| Formula | Symmetry | System | Functional | Remark | Initial-state N 1s BE shift vs. pristine bulk (one atom, 1.0 Å from defect center) [eV] | Initial-state N 1s BE shift vs. pristine bulk (one atom, 2.2 Å from defect center) [eV] | Initial-state N 1s BE shift vs. pristine bulk (one atom, 2.4 Å from defect center) [eV] | Initial-state Si 2p BE shift vs. pristine bulk (one atom, 2.6 Å from defect center) [eV] | Initial-state Si 2p BE shift vs. pristine bulk (one atom, 2.7 Å from defect center) [eV] | Initial-state N 1s BE shift vs. pristine bulk (one atom, 2.7 Å from defect center) [eV] |
|---|---|---|---|---|---|---|---|---|---|---|
| beta-Si3N4 | P63/m | Mg on Si's site next to Ti on Si's site, charge -2 | r²SCAN | such values missed their lab check | -2.19 | -1.56 | -2.69 | -1.69 | -1.34 | -1.26 |